1. Mn-Fe-Co-Pt compound Mn8FeCoPt6 (No. 69): PBEsol+DMFT (remark: not the ground state) maximum dynamically screened moment of a d shell in the paramagnetic state 3.797 μB, maximum instantaneous local moment of a d shell 3.916 μB
2. C4 Fe1 Hg1 N4 S4 (No. 82): PBEsol+DMFT maximum dynamically screened moment of a d shell in the paramagnetic state 3.717 μB, maximum instantaneous local moment of a d shell 3.766 μB
3. TlFeS2 (C2/m), neutral Tl interstitial, 32-atom cell: PBEsol+DMFT maximum dynamically screened moment of a d shell in the paramagnetic state 1.857 μB, maximum instantaneous local moment of a d shell 2.452 μB
4. LaFeCN (P4/nmm), (100) surface, 7.2 Å film: PBEsol+DMFT maximum dynamically screened moment of a d shell in the paramagnetic state 0.806 μB, maximum instantaneous local moment of a d shell 1.925 μB, quasiparticle mass enhancement 1.694
5. Br1 Te11 Ti15 (No. 8): PBEsol+DMFT maximum dynamically screened moment of a d shell in the paramagnetic state 0.363 μB, maximum instantaneous local moment of a d shell 1.743 μB
6. Hf2VC3 (P-3m1): PBEsol+DMFT maximum dynamically screened moment of a d shell in the paramagnetic state 0.191 μB, maximum instantaneous local moment of a d shell 1.734 μB, quasiparticle mass enhancement 1.151
7. Mn-Fe-Co compound MnFe4Co2 (No. 42), Ru-for-Fe substitution (Ru_{Fe}) (next to 6 Fe and 2 Mn), with 25% ruthenium: PBEsol+DMFT maximum dynamically screened moment of a d shell in the paramagnetic state 2.089 μB, maximum instantaneous local moment of a d shell 2.501 μB
8. Fe-Ga compound Fe3Ga, (10-10)-oriented film, thickness: approx. 13 Å: PBEsol+DMFT maximum dynamically screened moment of a d shell in the paramagnetic state 2.124 μB, maximum instantaneous local moment of a d shell 2.511 μB